Computed values

We ran PBEsol on a two-dimensional structure of Ge4STe2Se and found that its mixing enthalpy ΔH_mix with respect to Ge4SSe3 and Ge4STe3 in the same 2D structure is 3.373 meV per atom.